Simulation summary

Compound; Symmetry; Functional; Magnetic moment [μB/atom]
enargite-type copper thiophosphate; -; r²SCAN+rVV10; 0.00
orthorhombic Ag2ZnBr3Cl; Pmn21; r²SCAN+rVV10; 0.00
monoclinic LaN3; C2/m; r2SCAN meta-GGA; 0.00
rhombohedral cesium iodate; R3m; HSE06 hybrid DFT; 0.00
tetragonal K2TiGeSe4; I-42m; r²SCAN+rVV10; 0.00
tetragonal Na5SnSb4; P4/m; DFT (PBE); 0.00
rhombohedral ordered InI0.5Cl0.5; R-3m; r²SCAN+rVV10; 0.00
monoclinic KNaSe2S; P21; r²SCAN+rVV10; 0.00
orthorhombic NaRaI3; Pnma; r2SCAN meta-GGA; 0.00
orthorhombic tin(II) telluride; Cmcm; r²SCAN+rVV10; 0.00
hexagonal Tl2Sb; P-62m; r2SCAN meta-GGA; 0.00
ZnGa2Te4; P-42m; r2SCAN meta-GGA; 0.00